DFT results

[HSE06, of the electrons alone, at long wavelengths] PbLaO₂I (Cmcm, No. 63): birefringence = 0.111, refr. index = 2.200
[r²SCAN] Na2CuTaS4 (I-42m): formation energy = -1.07 eV atom⁻¹
[r²SCAN] Li₂TlIn (Fm-3m, No. 225): average volume per atom = 19.8 A^3/atom
[r²SCAN] ReGa₂Al (P4₂/mnm, No. 136): magnetic moment per atom = 0.00 μB per atom
[r²SCAN] YNi₂SiP (I4mm, No. 107): ρ(300 K) for 8 nm × 8 nm wire from r2SCAN = 18.3 μΩ·cm
[HSE06] K₂PbSnSb₂ (P3m1, No. 156): calculated band gap Eg = 0.56 eV
[r²SCAN] Bi₂Sb₂Se₃ (R-3m, No. 166), temperature: 300, doping: 20: conductivity effective mass at an electron concentration of 10²⁰ cm⁻³ and 300 K = 0.25 m_e, Fermi surface complexity factor at 300 K for an electron concentration of 10²⁰ cm⁻³ = 9.1, (S²σ)_max for electron doping along the highest-PF axis (CRTA, τ = 10 fs, T = 300 K) = 25.0 μW/(cm K²), hole m*_cond at p = 10²⁰ cm⁻³ and 300 K = 0.27 m_e, complexity factor Nv*K* at a hole doping level of 10²⁰ cm⁻³ and T = 300 K = 5.2, maximum p-type power factor along the best axis at 300 K (τ = 10 fs) = 13.5 μW/(cm K²)
[HSE06] silver gallium ditelluride (AgGaTe₂) (Pmc2₁, No. 26): calculated smallest valence-to-conduction band separation at the same k-point = 0.68 eV, ρ_calc = 5.78 g/cc [experimental value: AgGaTe2 (chalcopyrite, I-42d): band gap = 1.32 eV (direct), density = 6.05 g/cm³ (X-ray)]